DFT results

Calculations on defect complex of an oxygen vacancy and an added fluorine atom near the a-SiO2/a-InGaZnO4 heterointerface (model 2) (3.2 Å into the a-InGaZnO4 from interface 1) with r2SCAN (remark: one site in one model; a nearby site is lower; a lower state of another sort isn't counted; a lower structure may be missing; includes a wider rearrangement of the stack; not checked against measurements) yield an Eb(F) referenced to F interstitial 7.0 Å inside a-InGaZnO4, bound > 0, EF = EV of a-InGaZnO4 of 3.41 eV.